We ran r²SCAN+rVV10 on an unsupported 8-cation-layer HfO2 (112) slab cleaved from the tetragonal P42/nmc phase (hkl in the 3.6 × 3.6 × 5.2 Å cell setting, 3 HF/36 Å² adsorbed on each face) (remark: not checked against measurements; it may have no barrier to the lower form; only metastable) and found that its interlayer separation Δz between cation planes 1 and 2 (plane 1 at the surface, two-face average) is 1.709 Å, its interlayer separation Δz between cation planes 2 and 3 (plane 1 at the surface, two-face average) is 1.917 Å, its interlayer separation Δz between cation planes 3 and 4 (plane 1 at the surface, two-face average) is 1.796 Å and its interlayer separation Δz between cation planes 4 and 5 (plane 1 at the surface, two-face average) is 1.840 Å.
We ran r²SCAN+rVV10 on a free-standing (010) film of 6 cation layers cut from polar orthorhombic (Pca21) Hf0.5Zr0.5O2 (polar axis c, Hf and Zr in alternate planes, with 4 H2O taken up on each face per 27 Å² cell) (remark: not checked against measurements) and found that its interlayer separation Δz between cation planes 1 and 2 (plane 1 at the surface, two-face average) is 2.323 Å, its interlayer separation Δz between cation planes 2 and 3 (plane 1 at the surface, two-face average) is 2.697 Å and its interlayer separation Δz between cation planes 3 and 4 (plane 1 at the surface, two-face average) is 2.341 Å.
When an unsupported 8-cation-layer ZrO2 (001) slab cleaved from the tetragonal P42/nmc phase (hkl in the 3.6 × 3.6 × 5.2 Å cell setting, 2 H2O/26 Å² adsorbed on each face) is calculated with r²SCAN+rVV10 (remark: not checked against measurements; it may have no barrier to the lower form; only metastable), the interlayer separation Δz between cation planes 1 and 2 (plane 1 at the surface, two-face average) is 2.570 Å, the interlayer separation Δz between cation planes 2 and 3 (plane 1 at the surface, two-face average) is 2.579 Å, the interlayer separation Δz between cation planes 3 and 4 (plane 1 at the surface, two-face average) is 2.589 Å and the interlayer separation Δz between cation planes 4 and 5 (plane 1 at the surface, two-face average) is 2.593 Å.